Relaxed structures from a DFT study of interstitial Cu at the Sb core of the 30° Shockley partial in GaSb (F-43m)

They can include metastable forms and reference structures, such as a clean host or a free molecule. Learned potentials proposed many of the starting structures, and made any amorphous part.

The defect in the dipole's cell (CuGa288Sb288, charge -1), relaxed in r2SCAN:
577
Lattice="23.1983 -21.2788 1.0439 21.9976 21.2788 -0.9209 0 0 17.3492" pbc="T T T"
Sb 13.518 10.176 -0.39
Ga 31.081 11.091 -0.305
Sb 18.601 6.634 -0.198
Sb 26.133 6.629 -0.164
Ga 21.112 7.511 -0.162
Ga 28.628 7.515 -0.22
Sb 21.089 10.168 -0.176
Sb 28.598 10.168 -0.222
Ga 16.042 11.051 -0.25
Ga 23.596 11.052 -0.168
Sb 16.071 13.716 -0.219
Ga 26.108 14.6 -0.157
Ga 18.658 3.977 -0.127
Ga 26.202 3.976 -0.107
Sb 23.605 13.709 -0.129
Ga 18.595 14.594 -0.143
Sb 18.66 17.252 -0.054
Sb 26.15 17.257 -0.08
Ga 23.835 0.434 0.045
Ga 21.183 18.152 -0.025
Sb 13.884 -0.452 0.142
Ga 16.368 0.434 0.093
Ga 14.002 -3.109 0.289
Ga 29.066 -3.095 0.262
Sb 31.694 -7.503 0.431
Sb 34.228 -3.877 0.432
Ga 34.212 -6.564 0.533
Sb 11.537 -4.046 0.504
Ga 11.584 -6.694 0.554
Sb 9.08 -7.553 0.653
Ga 6.653 -3.12 0.774
Ga 36.774 -3.037 0.929
Sb 6.793 -0.453 0.94
Ga 4.33 0.455 1.057
Cu 10.894 -1.172 1.247
Sb 44.589 -0.46 1.18
Ga 42.117 0.446 1.246
Sb 4.58 3.114 1.308
Sb 36.934 -0.392 1.408
Ga 7.125 3.994 1.372
Sb 7.183 6.655 1.473
Ga 37.318 4.055 1.623
Sb 37.357 6.693 1.657
Ga 9.721 7.497 1.682
Sb 12.318 3.018 1.824
Sb 34.832 3.221 1.826
Ga 32.362 7.57 1.799
Sb 32.344 10.209 1.829
Ga 12.257 11.096 1.75
Ga 14.836 3.943 1.947
Sb 14.799 6.613 1.863
Sb 29.888 6.638 1.938
Sb 17.307 10.168 1.933
Ga 29.947 3.982 2.005
Sb 22.375 6.626 2.014
Ga 17.317 7.505 1.955
Ga 24.876 7.508 2.006
Sb 24.846 10.162 1.997
Ga 19.824 11.05 1.99
Ga 27.344 11.046 1.956
Sb 19.842 13.709 2.029
Sb 27.339 13.697 1.997
Ga 22.354 14.598 2.048
Sb 32.52 -0.435 2.13
Sb 19.941 3.09 2.062
Sb 27.464 3.09 2.064
Ga 22.441 3.972 2.075
Sb 22.408 17.255 2.136
Ga 24.917 18.158 2.113
Sb 25.133 -0.453 2.207
Ga 20.107 0.44 2.226
Ga 27.624 0.436 2.165
Ga 22.769 -17.269 2.349
Sb 17.629 -0.453 2.269
Ga 12.54 0.401 2.324
Sb 20.264 -18.167 2.382
Sb 22.836 -14.613 2.429
Ga 25.347 -13.726 2.439
Ga 22.831 -6.641 2.437
Sb 22.77 -3.987 2.365
Ga 17.742 -3.106 2.384
Ga 25.272 -3.105 2.371
Ga 17.851 -13.708 2.494
Sb 17.856 -11.058 2.518
Sb 25.371 -11.067 2.471
Ga 20.354 -10.176 2.471
Ga 27.886 -10.188 2.517
Sb 20.331 -7.523 2.452
Sb 27.879 -7.528 2.491
Ga 15.317 -6.65 2.529
Sb 15.254 -3.998 2.462
Sb 30.353 -3.979 2.475
Ga 32.863 -3.053 2.528
Ga 12.853 -10.217 2.648
Ga 30.394 -6.639 2.572
Sb 32.943 -11.099 2.68
Sb 12.842 -7.578 2.684
Sb 35.478 -7.502 2.738
Ga 34.809 0.708 2.659
Ga 7.833 -6.695 2.847
Ga 10.305 -3.157 2.775
Sb 7.837 -4.054 2.918
Ga 38.011 -6.654 2.982
Sb 38.065 -3.993 3.071
Ga 8.061 0.446 3.12
Ga 40.615 -3.128 3.168
Sb 3.062 -0.451 3.206
Ga 0.586 0.452 3.271
Sb 40.887 -0.474 3.401
Ga 38.422 0.391 3.505
Sb 8.383 3.081 3.547
Sb 10.386 -0.608 3.676
Sb 38.54 3.082 3.733
Ga 36.114 7.562 3.844
Ga 10.961 3.876 3.911
Sb 10.986 6.569 3.888
Sb 13.515 10.175 3.948
Ga 33.627 4.174 3.986
Sb 33.591 6.781 3.98
Ga 13.507 7.493 4.001
Ga 31.094 11.053 4.027
Sb 18.599 6.629 4.138
Ga 28.635 7.517 4.113
Sb 28.599 10.166 4.113
Ga 16.037 11.057 4.089
Sb 16.06 13.725 4.122
Sb 16.157 3.074 4.154
Sb 31.209 3.093 4.157
Ga 18.661 3.973 4.21
Ga 26.203 3.97 4.228
Sb 26.141 6.625 4.171
Ga 21.109 7.509 4.174
Sb 21.087 10.165 4.16
Ga 23.594 11.05 4.168
Sb 23.601 13.707 4.206
Ga 18.585 14.596 4.201
Ga 26.104 14.597 4.18
Ga 31.278 0.411 4.309
Sb 23.713 3.086 4.253
Sb 18.64 17.255 4.297
Sb 26.145 17.254 4.259
Ga 21.161 18.153 4.318
Sb 21.397 -0.45 4.389
Sb 28.809 -0.454 4.389
Ga 16.374 0.43 4.433
Ga 23.881 0.435 4.369
Sb 23.999 -18.163 4.511
Ga 26.523 -17.264 4.524
Ga 21.507 -3.103 4.522
Sb 13.9 -0.47 4.505
Ga 19.022 -17.273 4.57
Sb 19.086 -14.616 4.643
Sb 26.597 -14.606 4.611
Ga 21.586 -13.726 4.606
Sb 21.602 -11.069 4.636
Ga 24.108 -10.184 4.636
Sb 24.091 -7.528 4.615
Ga 26.601 -6.65 4.643
Ga 19.079 -6.644 4.623
Sb 19.016 -3.993 4.55
Sb 26.545 -3.995 4.563
Ga 14.021 -3.123 4.647
Ga 29.05 -3.099 4.605
Ga 29.122 -13.727 4.678
Sb 29.157 -11.061 4.701
Ga 16.607 -10.179 4.697
Sb 16.586 -7.531 4.683
Sb 14.121 -11.084 4.789
Ga 31.683 -10.181 4.821
Sb 31.698 -7.503 4.767
Sb 34.246 -3.88 4.767
Ga 11.592 -6.734 4.88
Ga 34.219 -6.566 4.867
Sb 11.575 -4.1 4.873
Sb 9.086 -7.583 4.987
Ga 6.642 -3.109 5.117
Ga 36.815 -3.08 5.245
Ga 34.897 0.702 5.172
Sb 6.753 -0.438 5.266
Ga 4.296 0.466 5.396
Sb 44.516 -0.456 5.549
Ga 42.037 0.446 5.631
Sb 4.571 3.119 5.645
Sb 37.179 -0.462 5.691
Ga 7.12 3.992 5.708
Sb 7.18 6.653 5.813
Ga 37.345 4.057 5.916
Sb 37.367 6.692 5.988
Ga 9.718 7.496 6.017
Sb 34.874 3.199 6.075
Ga 12.254 11.096 6.087
Sb 12.314 3.008 6.16
Sb 14.797 6.607 6.198
Ga 32.355 7.573 6.186
Sb 32.344 10.206 6.19
Ga 14.838 3.936 6.28
Ga 29.938 3.984 6.304
Sb 22.378 6.626 6.348
Sb 29.882 6.638 6.277
Ga 17.316 7.501 6.29
Ga 24.879 7.505 6.338
Sb 17.306 10.163 6.266
Sb 24.843 10.158 6.331
Ga 19.823 11.043 6.325
Ga 27.342 11.036 6.293
Sb 27.332 13.685 6.332
Sb 32.746 -0.377 6.411
Sb 19.951 3.09 6.397
Sb 27.457 3.088 6.405
Ga 22.448 3.972 6.411
Sb 19.841 13.701 6.363
Ga 22.351 14.592 6.383
Ga 24.904 18.153 6.444
Ga 20.153 0.442 6.546
Ga 27.578 0.435 6.548
Sb 22.4 17.249 6.467
Sb 17.686 -0.46 6.576
Sb 25.102 -0.457 6.573
Sb 20.246 -18.166 6.727
Ga 22.755 -17.266 6.692
Sb 22.769 -3.99 6.706
Ga 17.769 -3.113 6.719
Ga 25.268 -3.109 6.711
Ga 12.609 0.392 6.69
Sb 22.828 -14.609 6.77
Ga 17.858 -13.706 6.825
Ga 25.34 -13.719 6.78
Sb 25.37 -11.06 6.809
Ga 20.356 -10.177 6.811
Sb 20.332 -7.525 6.795
Sb 27.887 -7.516 6.828
Ga 22.831 -6.643 6.778
Sb 15.291 -4.021 6.795
Sb 30.376 -3.956 6.806
Sb 17.858 -11.058 6.856
Ga 27.887 -10.178 6.858
Ga 15.334 -6.672 6.863
Ga 30.406 -6.622 6.906
Ga 32.891 -3.014 6.85
Sb 32.941 -11.101 7.018
Ga 12.866 -10.258 6.978
Sb 12.869 -7.631 6.992
Sb 35.472 -7.502 7.079
Ga 10.33 -3.285 7.093
Ga 7.825 -6.715 7.17
Sb 7.825 -4.075 7.249
Ga 38.001 -6.651 7.333
Sb 38.044 -3.986 7.439
Ga 40.587 -3.115 7.519
Sb 3.038 -0.456 7.53
Ga 7.93 0.462 7.484
Ga 0.583 0.459 7.592
Sb 10.305 -0.68 7.66
Sb 40.764 -0.451 7.795
Ga 38.279 0.485 7.943
Sb 8.39 3.078 7.884
Sb 38.508 3.145 8.089
Sb 10.984 6.571 8.224
Ga 36.119 7.541 8.186
Ga 10.979 3.879 8.252
Ga 33.641 4.006 8.299
Sb 33.628 6.661 8.307
Ga 13.507 7.494 8.335
Sb 13.515 10.174 8.283
Ga 16.04 11.05 8.424
Ga 31.079 11.069 8.364
Sb 16.17 3.081 8.486
Sb 31.174 3.119 8.484
Ga 18.672 3.979 8.543
Sb 18.605 6.634 8.473
Sb 26.132 6.625 8.511
Ga 21.115 7.511 8.51
Ga 28.626 7.506 8.454
Sb 21.087 10.166 8.498
Sb 28.596 10.157 8.45
Ga 23.594 11.047 8.505
Sb 16.067 13.715 8.455
Sb 23.596 13.704 8.544
Ga 18.59 14.592 8.533
Ga 26.097 14.591 8.513
Ga 31.404 0.476 8.555
Sb 23.712 3.085 8.594
Ga 26.203 3.973 8.568
Sb 26.124 17.246 8.59
Sb 18.65 17.25 8.622
Sb 21.369 -0.452 8.749
Sb 28.911 -0.446 8.69
Ga 16.467 0.443 8.73
Ga 23.848 0.433 8.727
Ga 21.17 18.151 8.653
Sb 23.998 -18.159 8.846
Sb 14.024 -0.487 8.79
Ga 19.016 -17.267 8.917
Ga 26.52 -17.257 8.861
Sb 26.595 -14.601 8.948
Ga 21.581 -13.723 8.948
Sb 19.018 -3.996 8.898
Sb 26.553 -3.985 8.9
Ga 21.507 -3.105 8.865
Ga 29.064 -3.096 8.937
Sb 19.078 -14.61 8.986
Ga 29.122 -13.729 9.018
Sb 21.603 -11.066 8.977
Sb 29.155 -11.063 9.04
Ga 16.602 -10.193 9.039
Ga 24.109 -10.18 8.976
Sb 16.582 -7.543 9.029
Sb 24.097 -7.524 8.955
Ga 19.074 -6.649 8.966
Ga 26.607 -6.642 8.981
Ga 14.043 -3.149 8.966
Sb 14.113 -11.098 9.14
Sb 31.692 -7.501 9.106
Sb 34.228 -3.876 9.107
Ga 31.681 -10.179 9.158
Ga 11.618 -6.831 9.18
Ga 34.211 -6.563 9.208
Sb 11.631 -4.22 9.157
Sb 9.083 -7.579 9.316
Ga 6.617 -3.13 9.442
Ga 36.774 -3.036 9.605
Sb 6.658 -0.453 9.612
Ga 4.219 0.477 9.73
Sb 44.559 -0.461 9.875
Ga 42.095 0.448 9.933
Sb 4.566 3.121 9.981
Sb 36.938 -0.391 10.085
Ga 7.128 3.978 10.051
Sb 7.181 6.644 10.152
Ga 37.318 4.055 10.306
Sb 37.356 6.693 10.348
Ga 9.718 7.497 10.355
Ga 12.256 11.095 10.423
Sb 12.359 3.038 10.487
Sb 34.832 3.222 10.503
Sb 14.811 6.63 10.531
Ga 32.362 7.565 10.474
Sb 32.345 10.202 10.503
Sb 10.36 -0.684 10.625
Ga 14.866 3.967 10.614
Sb 29.888 6.635 10.613
Ga 17.328 7.514 10.627
Sb 17.311 10.174 10.607
Ga 27.344 11.04 10.627
Sb 19.945 3.091 10.737
Sb 27.463 3.089 10.741
Ga 22.444 3.972 10.749
Ga 29.947 3.98 10.68
Sb 22.376 6.626 10.688
Ga 24.877 7.506 10.68
Sb 24.845 10.159 10.67
Ga 19.827 11.052 10.664
Sb 19.841 13.71 10.704
Sb 27.337 13.69 10.662
Ga 22.353 14.596 10.723
Sb 32.522 -0.435 10.806
Ga 27.624 0.435 10.845
Sb 22.4 17.253 10.81
Ga 24.907 18.152 10.785
Sb 17.639 -0.454 10.947
Sb 25.134 -0.453 10.893
Ga 12.731 0.423 10.891
Ga 20.115 0.442 10.907
Ga 22.759 -17.264 11.029
Sb 22.773 -3.987 11.047
Ga 25.274 -3.105 11.05
Sb 20.256 -18.166 11.061
Sb 22.83 -14.609 11.107
Ga 25.341 -13.721 11.121
Sb 25.368 -11.064 11.149
Sb 20.332 -7.524 11.136
Ga 22.833 -6.641 11.117
Sb 15.286 -4.016 11.139
Ga 17.763 -3.108 11.06
Ga 17.85 -13.709 11.174
Sb 17.855 -11.06 11.201
Ga 20.354 -10.177 11.151
Ga 27.883 -10.183 11.196
Sb 27.877 -7.525 11.168
Ga 15.325 -6.667 11.203
Ga 30.393 -6.638 11.248
Sb 30.353 -3.978 11.15
Ga 32.862 -3.053 11.204
Ga 12.86 -10.241 11.33
Ga 10.341 -3.266 11.252
Ga 34.811 0.708 11.337
Sb 32.941 -11.1 11.353
Sb 12.854 -7.608 11.356
Sb 35.477 -7.503 11.412
Ga 7.832 -6.709 11.504
Sb 7.845 -4.068 11.559
Ga 38.01 -6.655 11.657
Sb 38.064 -3.993 11.748
Ga 8.121 0.434 11.674
Ga 40.613 -3.13 11.847
Sb 3.039 -0.458 11.896
Ga 0.57 0.455 11.961
Sb 40.882 -0.475 12.09
Ga 38.419 0.389 12.19
Sb 8.438 3.058 12.204
Sb 38.539 3.08 12.414
Ga 36.109 7.576 12.534
Ga 11.005 3.888 12.581
Sb 10.995 6.577 12.555
Sb 13.519 10.179 12.621
Ga 33.627 4.177 12.663
Sb 33.59 6.785 12.659
Ga 13.516 7.499 12.674
Ga 31.095 11.058 12.697
Sb 16.155 3.087 12.828
Sb 31.21 3.095 12.833
Sb 18.6 6.631 12.813
Sb 26.141 6.626 12.846
Ga 21.111 7.509 12.849
Ga 28.635 7.519 12.788
Sb 21.089 10.166 12.834
Sb 28.6 10.169 12.786
Ga 16.041 11.061 12.764
Ga 23.596 11.051 12.842
Sb 16.063 13.728 12.798
Ga 26.111 14.597 12.849
Sb 23.711 3.088 12.93
Ga 18.664 3.974 12.884
Ga 26.202 3.971 12.904
Sb 23.607 13.708 12.879
Ga 18.588 14.597 12.878
Sb 26.155 17.255 12.919
Ga 31.28 0.413 12.985
Sb 18.645 17.255 12.975
Ga 21.167 18.153 12.998
Sb 13.847 -0.478 13.138
Sb 28.811 -0.453 13.066
Sb 21.382 -0.448 13.08
Ga 16.328 0.441 13.077
Ga 23.87 0.436 13.052
Sb 23.998 -18.161 13.186
Ga 26.523 -17.264 13.204
Sb 19.014 -3.988 13.238
Sb 26.545 -3.994 13.241
Ga 21.506 -3.101 13.204
Ga 19.02 -17.273 13.251
Sb 19.085 -14.615 13.323
Sb 26.596 -14.606 13.288
Ga 21.584 -13.725 13.286
Sb 21.602 -11.068 13.316
Ga 24.107 -10.183 13.315
Sb 24.092 -7.528 13.294
Ga 19.073 -6.64 13.304
Ga 26.601 -6.648 13.321
Ga 14.015 -3.131 13.292
Ga 29.051 -3.099 13.282
Ga 29.123 -13.73 13.355
Sb 29.157 -11.063 13.376
Ga 16.603 -10.176 13.379
Sb 16.58 -7.528 13.369
Sb 31.698 -7.504 13.441
Sb 34.245 -3.881 13.442
Sb 14.112 -11.065 13.49
Ga 31.684 -10.182 13.496
Ga 11.571 -6.688 13.501
Ga 34.219 -6.568 13.542
Sb 11.546 -4.041 13.457
Sb 9.081 -7.576 13.652
Ga 6.662 -3.133 13.771
Ga 34.895 0.703 13.85
Ga 36.814 -3.083 13.922
Sb 6.894 -0.468 13.884
Ga 4.405 0.449 14.011
Sb 44.525 -0.458 14.242
Ga 42.043 0.445 14.318
Sb 4.597 3.108 14.308
Sb 37.174 -0.464 14.371
Ga 7.146 3.969 14.372
Sb 7.193 6.638 14.476
Ga 37.344 4.06 14.594
Sb 37.366 6.696 14.668
Ga 9.726 7.495 14.691
Sb 12.331 3.041 14.832
Sb 34.873 3.2 14.751
Ga 12.257 11.095 14.763
Sb 14.805 6.624 14.874
Ga 32.356 7.587 14.862
Sb 17.312 10.171 14.942
Sb 32.34 10.224 14.868
Ga 14.848 3.958 14.959
Ga 29.939 3.99 14.979
Sb 22.375 6.624 15.025
Sb 29.883 6.646 14.953
Ga 17.323 7.51 14.965
Ga 24.876 7.505 15.014
Sb 24.843 10.158 15.007
Ga 19.829 11.049 15.001
Ga 27.342 11.038 14.968
Sb 19.851 13.707 15.038
Sb 27.333 13.687 15.006
Sb 32.746 -0.378 15.087
Sb 19.94 3.091 15.076
Sb 27.457 3.092 15.08
Ga 22.442 3.97 15.088
Ga 22.363 14.598 15.058
Sb 22.423 17.255 15.141
Ga 24.935 18.16 15.117
Sb 25.101 -0.456 15.248
Ga 20.093 0.44 15.223
Ga 27.577 0.438 15.223
Sb 17.603 -0.447 15.26
Ga 12.577 0.421 15.283
Sb 20.25 -18.167 15.403
Ga 22.759 -17.269 15.37
Sb 22.831 -14.612 15.446
Sb 22.767 -3.988 15.386
Ga 17.742 -3.1 15.392
Ga 25.267 -3.107 15.388
Ga 17.857 -13.703 15.504
Ga 25.343 -13.721 15.458
Sb 17.857 -11.055 15.536
Sb 25.373 -11.062 15.485
Ga 20.354 -10.175 15.488
Ga 27.889 -10.178 15.532
Sb 20.329 -7.523 15.473
Sb 27.889 -7.517 15.502
Ga 15.311 -6.649 15.537
Ga 22.829 -6.641 15.455
Sb 15.259 -3.998 15.472
Sb 30.377 -3.958 15.481
Ga 32.891 -3.014 15.525
Ga 30.408 -6.623 15.581
Sb 32.944 -11.102 15.691
Ga 12.841 -10.178 15.661
Sb 12.816 -7.528 15.678
Ga 10.304 -3.233 15.659
Sb 35.473 -7.503 15.754
Ga 7.826 -6.714 15.845
Sb 7.828 -4.079 15.915
Ga 38.003 -6.651 16.008
Sb 38.046 -3.987 16.114
Ga 8.039 0.458 16.131
Ga 40.59 -3.117 16.195
Sb 10.378 -0.678 16.194
Sb 3.139 -0.451 16.182
Ga 0.657 0.45 16.255
Sb 40.764 -0.453 16.473
Ga 38.279 0.483 16.618
Sb 8.402 3.081 16.562
Sb 38.511 3.142 16.761
Ga 10.979 3.882 16.93
Sb 10.988 6.573 16.899
Ga 36.111 7.563 16.854
Ga 33.64 4.012 16.973
Sb 33.626 6.668 16.981
Ga 13.509 7.495 17.015
Ga 31.404 0.479 17.229
Sb 16.154 3.08 17.169
Sb 31.175 3.122 17.158
Sb 23.709 3.087 17.269
Sb 21.349 -0.45 17.411
Sb 28.913 -0.446 17.362
Sb 24.016 -18.164 17.516
Ga 26.539 -17.271 17.531
Ga 21.493 -3.102 17.538
Ga 19.019 -17.269 17.592
Sb 26.606 -14.612 17.618
Ga 21.583 -13.724 17.623
Ga 24.111 -10.181 17.65
Sb 24.098 -7.524 17.628
Ga 19.062 -6.641 17.637
Sb 19 -3.988 17.568
Sb 26.555 -3.986 17.574
Sb 19.081 -14.611 17.66
Ga 29.131 -13.734 17.681
Sb 21.605 -11.067 17.65
Sb 29.159 -11.067 17.709
Ga 16.595 -10.18 17.712
Sb 16.567 -7.529 17.7
Ga 26.609 -6.643 17.654
Sb 14.1 -11.068 17.804
Ga 31.684 -10.182 17.832
